First-principles data

tetragonal TaWRh<sub>6</sub> (space group P4/mmm, #123) by PET-OMat-S (machine-learned potential) -> bulk modulus B<sub>0</sub> 261 GPa